DFT results

We ran r2SCAN on theta-phase CuAl₂, (112)[1-10] symmetric tilt GB, Ta on Al site (substituting for Al 0.9 Å from the boundary plane, one solute atom per 0.83 nm²) (remark: not checked against measurements) and found that its segregation energy from a substitutional site in bulk CuAl2 (negative if bound) is -0.50 eV.
We ran r2SCAN on Mn substituting for Cu at the coincidence interface of Al-terminated θ-CuAl2(001) with TiN(001) (one solute atom per 0.72 nm², matched at 1:4 surface cells, rotated by 0°, TiN strained by 0.3% and 0.3%) (remark: not checked against measurements; an idealized interface, with no sites tried inside the TiN) and found that its segregation energy from a substitutional site in bulk CuAl2 (negative if bound) (most stable site) is -0.40 eV.
We ran r2SCAN on P at a Cu site of the metastable coincidence interface joining the Al-terminated (001) face of θ-CuAl₂ to the N-terminated (0001) face of WC-type TaN (substituting on the most compressed Cu site, one solute atom per 1.08 nm², matched at 3:15 surface cells, rotated by 15°, TaN strained by 0.1% and -3.7%) (remark: not checked against measurements; an idealized interface, with no sites tried inside the TaN; the clean interface may be only metastable; a lower structure may exist) and found that its segregation energy from a substitutional site in bulk CuAl2 (negative if bound) is -0.50 eV.